CuAlGe in F-43m, neutral Cu-on-Ge antisite, 24-atom cell by HSE12s -> DOS within ~0.4 eV of EF 0.238 states/eV per atom
(001)-oriented Mn2Fe5 surface in P-1, triclinic, film 12.3 angstroms in thickness by hybrid DFT (HSE06) -> workfunction 3.78 eV